Computed values

* BaAuGa₂Si (I4mm): PET-OMat-S (machine-learned potential) (remark: without LO-TO splitting) highest optical phonon frequency at Γ 256 cm-1